Calculated properties

Q: What does GGA-PBEsol give for the band of the Si-C stretch of CH3 bonded to Si (one mode per cell) at the reacting site after the step O-H* + HfCl4 → O-HfCl3* + HCl on α-cristobalite SiO2(101) with 2.4 OSiMe3 and 2.4 OH per nm² (1.6 nm² cell) (remark: such values missed their lab check in r2SCAN+rVV10; one of several forms of this termination; the product may have lower forms; less sure, as it couples to atoms that were held)?
A: The harmonic vibrational frequency is 653 cm⁻¹.